HSE06 predicts that a lead substitutional on indium in HfTi$_2$In (space group P4/mmm, tetragonal) (on 1 of 8 sublattice sites) has a substitution energy of 0.3 eV.
r2SCAN predicts that a (11-20) slab of AuKCl2 (space group P6_3/mmc) (t_film = 9.9 Å) has an ionization energy of 6.2 eV.